First-principles data

As2Se3 in R-3m / HSE06 / theoretical least direct gap: 1.02 eV; vs measured: As2Se3 (phase not stated): smallest direct gap = 2.2 eV (single crystal, optical absorption and photoconduction)
PbCeThO6 in Imm2 / HSE06 / theoretical least direct gap: 1.85 eV